compound, space group, case, theory, magnetic moment on the V atom [μB], Ω_rel [Å^3], shortest V-B interatomic distance [Å]
TaB2, P6/mmm, "added V atom, having taken the site of one B, which it pushed off", DFT (r2SCAN), 0, 22.5, 1.97